Compound  Symmetry  System  Theory  Smallest ħω of the three localized I modes in a rigid host lattice [meV]  Energy quantum of the second-highest of the three localised iodine vibrations with the host held fixed [meV]  Energy of the highest of the three local vibrational modes of I in a frozen host lattice [meV]
Ti2N  P42/mnm, #136  I bound to the Ti vacancy, I with 8 Ti and 2 N neighbors, host N shifted to off-lattice positions  r2SCAN  15  19  22